Crystal	Symmetry	System	Theory	Remark	Result
the reaction Ru(EtCp)* → Ru(cyclo[C(CHCH3)CHCHCHCH])* + H* on Ru/Si-terminated CsCl-type RuSi(110)	-	-	rev-vdW-DF2	this method missed its lab check	activation barrier from the adsorbed reactant 1.09 eV
[Sr(NH2OH)(H2O)7]2+ (solvent: water)	-	dodecahedral, singlet, ligand bound by 1 amine N, protonated at O on N; ligand, in any protonation state: hydroxylamine	ωB97M-V/SMD//B3LYP-D4 with no outer waters	-	HOMO energy -10.514 eV; LUMO energy (may be a diffuse state) 0.260 eV; continuum solvation energy -819.5 kJ/mol; dipole moment (about the center of mass) 8.63 D
a-SiO2 with OH coverage of 4.1 nm⁻²	-	O atom (in a molecule with no bond to the surface; bonded to S; accepting an H bond from O; one of 2 alike) of intact adsorbed MeSO3H, coverage 0.69 × 10¹⁴ cm⁻²	r²SCAN ΔSCF on r²SCAN+rVV10 geometries	not checked against measurements; one small patch, and a learned potential made the glass; the surface is metastable, as it has a lower form	core-level O 1s binding-energy shift (relative to O bonded to S in gaseous MeSO3H) -0.57 eV; initial-state part of the O 1s shift (relative to O bonded to S in gaseous MeSO3H) 0.37 eV; final-state (screening) part of the O 1s shift (relative to O bonded to S in gaseous MeSO3H) -0.94 eV
β-silicon carbide	-	C-site Pd, +2 charge state, 1 × 10²⁰ defects per cm³, excluding phonon scattering by free carriers	r²SCAN + T-matrix and Boltzmann transport	this method missed its lab check on dopants that give free carriers; the defect's scattering is probably a little low	mean phonon-defect scattering rate (2 THz) 5.4 ns⁻¹; mean phonon-defect scattering rate (3 THz) 160 ns⁻¹; mean phonon-defect scattering rate (4 THz) 18 ns⁻¹; mean phonon-defect scattering rate (6 THz) 32 ns⁻¹; mean phonon-defect scattering rate (8 THz) 96 ns⁻¹; mean phonon-defect scattering rate (12 THz) 120 ns⁻¹
zinc-blende GeSi	-	Si vacancy, an ordered alloy, charge -3, spin 1/2, about C2v symmetry, nucleus: Ge with 3 Si at 2.43 to 2.47 Å, with the most spin, mean of 2 alike	r²SCAN on HSE06 geometries	the isotropic part lacks core polarization	isotropic ⁷³Ge hyperfine coupling a -190 MHz; axial ⁷³Ge hyperfine coupling b (A∥ = a + 2b) -7.69 MHz
intermediate complex in the ligand exchange CuCl + BH3 → CuH + BH2Cl in the gas phase	-	singlet, with both the reactant and the product bonds	r²SCAN-D4//ωB97X-D3(BJ)	not checked against measurements	enthalpy at 298 K relative to the separated reactants -112.7 kJ/mol
AlPt	P2_13	freestanding [111]-oriented nanowire, 0.59 nm in diameter,, 16 atoms per unit cell, composition Al8Pt8	PBEsol on rescaled r²SCAN geometries	not checked against measurements; partly reconstructed from the ideal cut	excess energy over the bulk crystal (0 K) 1.241 eV/atom; excess energy per nominal surface area (0 K) 2.03 J/m²
N5Ta4	I4/m	N-site Co, most stable of the symmetry-inequivalent sites	PBEsol on r²SCAN geometries	not checked against measurements	solution energy (against bulk Co and N2) 3.32 eV